Simulation summary

r²SCAN predicts that Tc replacing Si (TcSi) in zinc-blende Si$_{0.5}$Ge$_{0.5}$ (alloy with ordered site occupancy, spin-only moment 2 μ_B at charge state +1, 1 μ_B at charge state 0) (remark: one charge would lose its carrier to a band; such barriers missed their lab check, and real ones can be far lower) has a classical capture barrier from the configuration-coordinate curves (electron capture at charge +1) of 2.05 eV, a classical capture barrier from the configuration-coordinate curves (hole capture at charge 0) of 0.10 eV and a Marcus capture barrier (hole capture at charge 0) of 0.10 eV.

rev-vdW-DF2 predicts that Al–CH$_3$ bond cleavage in adsorbed Al(CH$_3$) to give adsorbed fragments on Cu(111) (remark: this method missed its lab check) has an activation barrier from the adsorbed reactant of 1.47 eV.

r2SCAN + T-matrix and Boltzmann transport predicts that C replacing Hf (CHf) in monoclinic HfO$_2$ in P2$_1$/c (RTA at 300 K, 1×10²⁰ cm⁻³ defects in the -4 charge state, C displaced on relaxation into an interstitial–vacancy-like pair, without phonon–carrier scattering) (remark: this method missed its lab check on dopants that give free carriers; the defect's scattering is probably a little low; the host's anharmonic force constants fit less well than usual) has a phonon frequency (below which 50% of the heat is carried) of 2.0 THz and a phonon mean free path (below which 50% of the heat is carried) of 27 nm.

ωB97X-D3(BJ) predicts that the reactant complex of the gas-phase reaction Si(CH3)3(N(CH3)2) + Si(OH)2(OSiH3)2 → Si(CH3)3(OSi(OH)(OSiH3)2) + HN(CH3)2 (singlet; second reactant: a molecular model of a geminal silanol; surface modeled: silica) has a H-N distance (bond that the reaction forms) of 1.75 Å and a H-N Mayer bond order (bond that the reaction forms) of 0.12.